Q: What does PBE+D3(BJ) give for the point defect V_W^× in MoS4W (space group R3m) (24-atom simulation cell)?
A: The average nearest-neighbor outward relaxation at the defect site is -0.003 angstrom and the maximum host-atom displacement is 0.080 angstrom.